When an O atom (bonded to 2 Si at 1.62 to 1.63 Å with an angle of 139°; 3.3 Å from the defect's centre; 1.6 Å into the amorphous SiO2 from the interface) at a Si dangling bond (backed by three Si, a centre of the Pb family) (charge 0; spin moment 1 μB; 1.3 Å into the Si from the interface) in a stack of SiO2/Si(001) (model 2) is calculated with HSE06 ΔSCF (remark: atoms' shifts narrowly missed their lab check; one small model of the interface; the mean of any spin-split line), the O 1s core-level shift with respect to the mean binding energy in the interior of a-SiO2 without the defect is -0.66 eV. When 3 H added to a Ga vacancy near the interface of a-Al2O3 deposited on a-InGaZnO4 (0.4 Å from interface 1 on the amorphous InGaZnO4 side) is calculated with HSE06 (remark: one site in one model; includes a wider rearrangement of the stack; not checked against measurements), the BE (positive if bound) vs. 3 separate interstitial H 4.7 Å into a-InGaZnO4, EF at the a-InGaZnO4 gap centre is -0.93 eV and the binding energy relative to 3 separated H interstitials 4.7 Å deep in amorphous InGaZnO4 (positive for binding), with the Fermi level at the a-InGaZnO4 CBM is 1.80 eV.